Q: What does DFT-r2SCAN give for an O vacancy near the interface of SiO2 on the polar faces of 4H-SiC (1.2 Å into the amorphous SiO2 from interface 2, the C face, (000-1), of 4H-SiC against SiO2, total charge 0, reaction: Si-Si + H2O → Si-OH + H-Si) (remark: one path at one site in one model; the top is that of the reactants' approach, before the bond breaks; the bond breaks after this top; not checked against measurements)?
A: The E_a (forward) is 0.06 eV and the reverse barrier is 2.36 eV.

Q: What does HISS give for a regular Hf-O bond near the interface of amorphous HfO2 on monolayer MoS2 (1.6 Å into the amorphous HfO2 from interface 1, total charge 0, reaction: Hf-O + H2 → Hf-H + H-O) (remark: one path at one site in one model; not checked against measurements)?
A: The E_a (forward) is 0.59 eV, the reverse barrier is 0.33 eV and the reaction energy, ΔE is 0.26 eV.

Task: estimate the r²SCAN+rVV10 result for vacant O site near the junction of SiO2 with the (001) surface of Si (5.9 Å into the amorphous SiO2 from interface 1, total charge 0, reaction: Si-Si + HCl → Si-Cl + H-Si) (remark: one path at one site in one model; may include a change elsewhere in the stack; not checked against measurements).
Answer: E_a (forward) 1.95 eV, reverse barrier 1.52 eV and reaction energy, ΔE 0.43 eV

Q: What does DFT-HSE06 give for an O vacancy near the interface between monoclinic HfO2(001) and amorphous SiO2, HfO2 on top (2.2 Å into the amorphous SiO2 from interface 1, total charge 0, reaction: among the atoms of Si-Si + NH3, a step that breaks Si-Si and N-H and forms Hf-O, Hf-N, Hf-O, Si-O and Si-H) (remark: one path at one site in one model; a more direct path may be much lower; not checked against measurements)?
A: The E_a (forward) is 0.90 eV and the reverse barrier is 3.16 eV.

Task: estimate the r²SCAN+rVV10 result for a dangling bond on an O atom bonded to two Al, near the interface between amorphous Al2O3 and 1L MoS2 (1.6 Å into the amorphous Al2O3 from interface 1, total charge 0, reaction: O-H + H′2 → O-H′ + HH′) (remark: one path at one site in one model; an end point may not be fully relaxed; more than one step, with one saddle converged; the path dips below its start; not checked against measurements).
Answer: E_a (forward) 1.51 eV

Task: estimate the DFT-HSE06 result for a near-interface Ge dangling bond with three Ge–Si back bonds in the SiO2/unstrained Si0.75Ge0.25(001) system (0.5 Å into the Si0.75Ge0.25 from interface 2, total charge 0, reaction: Ge• + HCl → Ge-Cl + H) (remark: one path at one site in one model; the released atom ends up bonded, not free; not checked against measurements).
Answer: E_a (forward) 0.95 eV, reverse barrier 0.84 eV and reaction energy, ΔE 0.12 eV

Q: What does DFT-HSE06 give for an As dangling bond (backed by two Ga and one Al) near the interface of Al2O3 on As-terminated GaAs(001) (1.0 Å into the GaAs from interface 2, the lower As-terminated (001) face of GaAs against Al2O3, total charge -1, reaction: As-H + H in a bond of the channel → bare As + H2) (remark: one path at one site in one model; a route with other bond changes is lower; the bonds that change differ from those named; not checked against measurements)?
A: The E_a (forward) is 1.06 eV and the reverse barrier is 1.10 eV.

Q: What does r²SCAN+rVV10 give for a Ge3≡Ge• dangling bond near the Al2O3/Ge(001) interface (0.7 Å into the Ge from interface 1, the upper (001) face of Ge against Al2O3, total charge 0, reaction: Ge• + NH3 → Ge-NH2 + H) (remark: one path at one site in one model; the bonds that change differ from those named; the released atom ends up bonded, not free; a carrier stays in the bands, so the reacting atoms have another charge; not checked against measurements)?
A: The E_a (forward) is 1.28 eV, the reverse barrier is 1.67 eV and the reaction energy, ΔE is -0.39 eV.

Task: estimate the DFT-r2SCAN result for vacant N site near the boundary between Al2SiO5 and GaN(0001) (6.2 Å into the GaN from interface 2, the N face, (000-1), of GaN against Al2SiO5, total charge +1, reaction: the N vacancy + H2 → 2 H on its cations) (remark: one path at one site in one model; the H2 is bound to the site; the start was held apart, and is no minimum; a doubtful saddle; no saddle lies above both ends; not checked against measurements).
Answer: E_a (forward) 0.00 eV

Task: estimate the DFT-r2SCAN result for a near-interface As dangling bond backed by Al, Ga and In (one each) in an Al2O3 on As-terminated In0.5Ga0.5As(001) stack (1.0 Å into the In0.5Ga0.5As from interface 2, the lower As-terminated (001) face of In0.5Ga0.5As against Al2O3, total charge 0, reaction: As• + H2S → As-SH + H) (remark: one path at one site in one model; the released atom ends up bonded, not free; an end point may not be fully relaxed; more than one step, with one saddle converged; the path dips below its start; HSE06 and r2SCAN have different tops; not checked against measurements).
Answer: E_a (forward) 0.48 eV

Task: estimate the RPBE result for a Si dangling bond (backed by two Si and one Ge, a model of the Pb1 centre) near the interface of SiO2 on pseudomorphic Si0.5Ge0.5(001) with the in-plane lattice constant of Si (1.0 Å into the Si0.5Ge0.5 from interface 1, total charge 0, reaction: Si-H → H in one of that atom's back bonds) (remark: one path at one site in one model; the same calculation in HSE06 missed its lab check).
Answer: E_a (forward) 1.77 eV

Task: estimate the HISS result for Si dangling bond with mixed Ge/O/Si backbonding near the interface of a HfO2/SiO2 stack on Si0.75Ge0.25(001) pseudomorphic to Si (0.6 Å into the Si0.75Ge0.25 from interface 1, the upper (001) face of Si0.75Ge0.25 against SiO2, total charge 0, reaction: Si-H + H2S → Si-SH + H2) (remark: one path at one site in one model; the molecule starts bonded to another atom; an end point may not be fully relaxed; the reactants have a lower arrangement; not checked against measurements).
Answer: E_a (forward) 3.72 eV

Task: estimate the DFT-r2SCAN result for an N dangling bond (backed by three Ga) near the interface of HfO2 on GaN(0001) (1.2 Å into the GaN from interface 2, the N face, (000-1), of GaN against HfO2, total charge +1, reaction: among the atoms of N-H + H on an anion, a step that breaks N-H and O-H and forms N-H and O-H) (remark: one path at one site in one model; a more direct path may be much lower; not checked against measurements).
Answer: E_a (forward) 1.34 eV and reverse barrier 1.34 eV

Task: estimate the DFT-HSE06 result for a regular Si-O bond near the interface of HfSiO4 on Si(001) (0.1 Å into the Si from interface 1, the upper (001) face of Si against HfSiO4, total charge 0, reaction: Si-O + H2 → Si-H + H-O) (remark: one path at one site in one model; not checked against measurements).
Answer: E_a (forward) 2.07 eV, reverse barrier 1.09 eV and reaction energy, ΔE 0.98 eV

Q: What does HISS give for intact Al–O bond near the amorphous Al2O3/amorphous Si3N4 interface (1.1 Å into the amorphous Al2O3 from interface 1, total charge 0, reaction: Al-O + H2 → Al-H + H-O) (remark: one path at one site in one model; not checked against measurements)?
A: The E_a (forward) is 1.53 eV, the reverse barrier is 0.57 eV and the reaction energy, ΔE is 0.96 eV.

Task: estimate the RPBE result for an In dangling bond (backed by two P and one O) near the interface of Al2O3 on In-terminated InP(001) (0.5 Å into the InP from interface 1, the upper cation-terminated (001) face of InP against Al2O3, total charge 0, reaction: In-H → bare In + H in a nearby bond) (remark: one path at one site in one model; the bonds that change differ from those named; not checked against measurements).
Answer: E_a (forward) 1.27 eV, reverse barrier 0.53 eV and reaction energy, ΔE 0.74 eV

Task: estimate the DFT-HSE06 result for an O vacancy defect near the interface of an amorphous Al2O3 film with a β-Ga2O3(-201) substrate (6.0 Å into the β-Ga2O3 from interface 1, total charge +2, reaction: H in the O vacancy + H on a nearby anion → the vacancy + H2) (remark: one path at one site in one model; not checked against measurements).
Answer: E_a (forward) 1.16 eV, reverse barrier 0.56 eV and reaction energy, ΔE 0.60 eV

Task: estimate the RPBE result for a Si3≡Si• dangling bond near the HfO2/Si(001) interface (0.7 Å into the Si from interface 2, the lower (001) face of Si against HfO2, total charge 0, reaction: Si-Cl + H2O → Si-OH + HCl) (remark: one path at one site in one model; an end point may not be fully relaxed; the climb out of an intermediate well exceeds this barrier; more than one step, with one saddle converged; not checked against measurements).
Answer: E_a (forward) 0.88 eV

Task: estimate the DFT-HSE06 result for an unsaturated bond on a Ga atom bonded to three N atoms, close to the interface of Al2O3 on Al0.25Ga0.75N(0001) (0.9 Å into the Al0.25Ga0.75N from interface 1, the Ga face, (0001), of Al0.25Ga0.75N against Al2O3, total charge 0, reaction: among the atoms of Ga-F + H2O, a step that breaks Ga-F, O-Al, Al-F and O-H and forms O-H, Al-O and Al-F) (remark: one path at one site in one model; a more direct path may be much lower; the reactants have a lower arrangement; not checked against measurements).
Answer: E_a (forward) 0.85 eV

Task: estimate the DFT-r2SCAN result for Ge dangling bond with two Ge and one O back bonds near the Ge(001)/GeO2 interface (0.9 Å into the Ge from interface 1, total charge 0, reaction: Ge-F + H2O → Ge-OH + HF) (remark: one path at one site in one model; not checked against measurements).
Answer: E_a (forward) 0.80 eV, reverse barrier 0.73 eV and reaction energy, ΔE 0.08 eV

Task: estimate the r²SCAN+rVV10 result for an intact O site in the near-interface region of amorphous Al2O3 on SnO(001) (1.5 Å into the amorphous Al2O3 from interface 2, total charge +1, reaction: O-H → H on another O, sought towards the channel's middle) (remark: one path at one site in one model; not checked against measurements).
Answer: E_a (forward) 1.55 eV, reverse barrier 1.70 eV and reaction energy, ΔE -0.14 eV

Task: estimate the DFT-r2SCAN result for a threefold-coordinated Si atom with one dangling bond and three N neighbours, near the interface between Si3N4 and the polar faces of Al0.25Ga0.75N (1.0 Å into the amorphous Si3N4 from interface 2, the N face, (000-1), of Al0.25Ga0.75N against Si3N4, total charge 0, reaction: Si-H + HF → Si-F + H2) (remark: one path at one site in one model; not checked against measurements).
Answer: E_a (forward) 1.88 eV, reverse barrier 1.75 eV and reaction energy, ΔE 0.13 eV

Task: estimate the RPBE result for an unsaturated bond on a Si atom bonded to three N atoms, close to the interface of Si3N4 on GaN(1-100) (4.5 Å into the amorphous Si3N4 from interface 1, total charge 0, reaction: Si• + H2 → Si-H + H) (remark: one path at one site in one model; the released atom ends up bonded, not free; not checked against measurements).
Answer: E_a (forward) 0.50 eV

Q: What does DFT-r2SCAN give for an O vacancy near the interface of amorphous SiO2 on β-Ga2O3(-201) (0.4 Å into the amorphous SiO2 from interface 1, total charge 0, reaction: the O vacancy + H2 → 2 H on its cations) (remark: one path at one site in one model; not checked against measurements)?
A: The E_a (forward) is 0.42 eV, the reverse barrier is 2.96 eV and the reaction energy, ΔE is -2.54 eV.

Q: What does RPBE give for a threefold-coordinated Ge with a dangling bond, bonded to two Ge and one Si, near the interface of SiO2 on strain-relaxed Si0.25Ge0.75(001) (0.5 Å into the Si0.25Ge0.75 from interface 2, total charge 0, reaction: Ge-H → H in one of that atom's back bonds) (remark: one path at one site in one model; the same calculation in HSE06 missed its lab check)?
A: The E_a (forward) is 1.24 eV.

Q: What does r²SCAN+rVV10 give for a near-interface Ga-O bond (regular, non-defective) in SiO2 on polar-face GaN (0.0 Å into the GaN from interface 1, the Ga face, (0001), of GaN against SiO2, total charge 0, reaction: Ga-O + H2 → Ga-H + H-O) (remark: one path at one site in one model; an end point may not be fully relaxed; not checked against measurements)?
A: The E_a (forward) is 0.12 eV, the reverse barrier is 0.94 eV and the reaction energy, ΔE is -0.82 eV.

Task: estimate the HISS result for vacant O site near the boundary between Al2O3 and GaN(0001) (2.7 Å into the amorphous Al2O3 from interface 1, the Ga face, (0001), of GaN against Al2O3, total charge +2, reaction: H in the O vacancy + H on a nearby anion → the vacancy + H2) (remark: one path at one site in one model; not checked against measurements).
Answer: E_a (forward) 0.31 eV, reverse barrier 0.86 eV and reaction energy, ΔE -0.55 eV

Q: What does DFT-r2SCAN give for a threefold-coordinated Ga atom with one dangling bond and three N neighbours, near the interface between SiO2 and the polar faces of Al0.25Ga0.75N (0.6 Å into the Al0.25Ga0.75N from interface 1, the metal face, (0001), of Al0.25Ga0.75N against SiO2, total charge 0, reaction: among the atoms of Ga• + H2S, a step that breaks Ga-O and S-H and forms Al-S, Ga-O and O-H) (remark: one path at one site in one model; a more direct path may be much lower; not checked against measurements)?
A: The E_a (forward) is 1.08 eV and the reverse barrier is 1.23 eV.

Q: What does r²SCAN+rVV10 give for a Si dangling bond (backed by two Si and one O) near the interface of Al2O3 on Si(001) (0.6 Å into the Si from interface 2, the lower (001) face of Si against Al2O3, total charge 0, reaction: Si• + HF → Si-F + H) (remark: one path at one site in one model; the released atom ends up bonded, not free; an end point may not be fully relaxed; more than one step, with one saddle converged; the path dips below its start; not checked against measurements)?
A: The E_a (forward) is 1.06 eV.

Task: estimate the DFT-HSE06 result for a Ge3≡Ge• dangling bond near the HfO2/Ge(001) interface (0.7 Å into the Ge from interface 2, the lower (001) face of Ge against HfO2, total charge 0, reaction: Ge• + HF → Ge-F + H) (remark: one path at one site in one model; the released atom ends up bonded, not free; an end point may not be fully relaxed; not checked against measurements).
Answer: E_a (forward) 0.09 eV

Q: What does HISS give for a regular Hf-O bond near the interface of orthorhombic Hf0.5Zr0.5O2(100) on amorphous Al2O3 (0.0 Å into the amorphous Al2O3 from interface 1, total charge 0, reaction: among the atoms of Hf-O + H2, a step that breaks Hf-O and H-H and forms Zr-H, Al-H and O-H) (remark: one path at one site in one model; a more direct path may be much lower; more than one step, with one saddle converged; not checked against measurements)?
A: The E_a (forward) is 1.96 eV and the reverse barrier is 1.40 eV.